First-principles data

We ran GFN1-xTB (tight binding) on Ge3C in R-3m and found that its D(E) averaged from about 0.2 eV below to about 0.2 eV above EF is 0.091 states/eV per atom, its modulus of rigidity (Hill average) is 31.31 GPa, its Young's modulus (Voigt–Reuss–Hill average) is 84.78 GPa, its elastic constant C11 is 128.9 GPa, its elastic constant C12 is 91.94 GPa and its elastic constant C13 is 59.26 GPa.
We ran AM05 on the scandium hafnium sulfide Sc₂HfS₄ in Cmmm and found that its D(E) averaged from about 0.2 eV below to about 0.2 eV above EF is 0.424 states/eV per atom.
We ran HSE06 on Ti2Pt2Au2InAl in P-4m2 and found that its D(E) averaged from about 0.2 eV below to about 0.2 eV above EF is 0.442 states/eV per atom.
When the barium cobalt germanide BaCo₂Ge₂ in I4/mmm (in the CaCo₂Ge₂ lattice) is calculated with r²SCAN, the D(E) averaged from about 0.2 eV below to about 0.2 eV above EF is 0.491 states/eV per atom.
When Nb₅Fe intermetallic in Cmmm is calculated with HISS, the D(E) averaged from about 0.2 eV below to about 0.2 eV above EF is 0.571 states/eV per atom.
We ran GGA-PBEsol on LaIrSiC in P4/nmm and found that its D(E) averaged from about 0.2 eV below to about 0.2 eV above EF is 0.185 states/eV per atom, its modulus of rigidity (Hill average) is 77.11 GPa, its Young's modulus (Voigt–Reuss–Hill average) is 198.5 GPa, its elastic constant C11 is 241.8 GPa, its elastic constant C12 is 112.9 GPa and its elastic constant C13 is 106.2 GPa.
We ran LDA on the tin germanide Sn₅Ge₃ in P1 and found that its D(E) averaged from about 0.2 eV below to about 0.2 eV above EF is 0.281 states/eV per atom.
We ran r²SCAN on the strontium silver lithium silicide SrAgLiSi₂ in I4̄m2 and found that its D(E) averaged from about 0.2 eV below to about 0.2 eV above EF is 0.328 states/eV per atom, its isotropically averaged Drude plasma energy is 4.672 eV, its basal-plane Drude plasma energy ħω_p is 4.364 eV, its ħω_p,c is 5.233 eV, its direction-averaged resistivity scaling figure of merit (ρ0λ) is 16.15 10⁻¹⁶ Ω m² and its product of resistivity and electron mean free path in the ab plane is 18.15 10⁻¹⁶ Ω m².
When Fe3Al in Fm-3m (-1% biaxial strain in the (001) plane) is calculated with WC, the D(E) averaged from about 0.2 eV below to about 0.2 eV above EF is 0.982 states/eV per atom, the average vF is 2.467 10⁵ m/s, the spin polarization near the Fermi level is -51.83 % and the largest on-site spin moment is 2.424 Bohr magnetons. Experimentally, unstrained Fe3Al (Fm-3m) has an ordered moment of 1.46 μB (for Fe, Fe II site, average).
When the hafnium palladium antimonide Hf₂PdSb₃ in P4̄m2 is calculated with rev-vdW-DF2, the D(E) averaged from about 0.2 eV below to about 0.2 eV above EF is 0.541 states/eV per atom.
We ran r²SCAN on Pd3In in Pmmn and found that its D(E) averaged from about 0.2 eV below to about 0.2 eV above EF is 0.348 states/eV per atom.
We ran WC on the strontium ruthenium rhodium arsenide SrRuRhAs₂ in I4̄m2 and found that its D(E) averaged from about 0.2 eV below to about 0.2 eV above EF is 0.389 states/eV per atom.
When the magnesium platinum zinc boride Mg₂Pt₄Zn₂B in I4/mmm is calculated with GGA-PBEsol, the D(E) averaged from about 0.2 eV below to about 0.2 eV above EF is 0.285 states/eV per atom.
We ran LDA on the magnesium mercury sulfide MgHg₂S₃ in Immm (in the MgCd₂S₃ lattice) and found that its D(E) averaged from about 0.2 eV below to about 0.2 eV above EF is 0.286 states/eV per atom.
When the zirconium titanium nitride ZrTi₃N₄ in I4/mmm is calculated with HSEsol, the D(E) averaged from about 0.2 eV below to about 0.2 eV above EF is 0.333 states/eV per atom.
When Mg₆CuZn intermetallic in I4/mmm is calculated with HSE06, the D(E) averaged from about 0.2 eV below to about 0.2 eV above EF is 0.281 states/eV per atom.
When InAl₄N₂As₃ in R3m is calculated with GGA-PBEsol, the D(E) averaged from about 0.2 eV below to about 0.2 eV above EF is 0.090 states/eV per atom.
When YAl in Pm-3m is calculated with r2SCAN+D3(BJ), the D(E) averaged from about 0.2 eV below to about 0.2 eV above EF is 0.319 states/eV per atom, the average vF is 6.036 10⁵ m/s, the isotropically averaged Drude plasma energy is 3.711 eV and the direction-averaged resistivity scaling figure of merit (ρ0λ) is 23.64 10⁻¹⁶ Ω m².
We ran SCAN on the yttrium hafnium niobium germanide YHfNb₂Ge₂ in P4mm and found that its D(E) averaged from about 0.2 eV below to about 0.2 eV above EF is 0.678 states/eV per atom.
We ran GGA-PBEsol on the titanium zirconium molybdenum nitride TiZr₂MoN₄ in P3m1 (in the TiNb₂MoN₄ lattice) and found that its D(E) averaged from about 0.2 eV below to about 0.2 eV above EF is 0.658 states/eV per atom, its spin polarization near the Fermi level is 3.24 % and its largest on-site spin moment is 0.166 Bohr magnetons.
We ran LDA on Sc₄HfRu intermetallic in P4/mmm and found that its D(E) averaged from about 0.2 eV below to about 0.2 eV above EF is 1.073 states/eV per atom.
We ran r²SCAN on Ga5N3Sb2 in R3m and found that its D(E) averaged from about 0.2 eV below to about 0.2 eV above EF is 0.214 states/eV per atom.
We ran HSEsol on the copper zinc selenide Cu₅ZnSe in P4/mmm (in the Ni₅ZnSe lattice) and found that its D(E) averaged from about 0.2 eV below to about 0.2 eV above EF is 0.189 states/eV per atom.
When Mn₃Co intermetallic in Pm3̄m is calculated with LAK (remark: doubtful: a missing or small moment may come from starting with too little spin, or none), the D(E) averaged from about 0.2 eV below to about 0.2 eV above EF is 1.236 states/eV per atom.